Task: estimate the r²SCAN result for the (10-11) surface of NaNdS2 (R-3m) (ending in half a plane of Na over S) (remark: 4f levels left out).
Answer: occupied surface-state level above the bulk VBM 0.21 eV and mean of the two principal surface stresses (tension positive) -0.1 N/m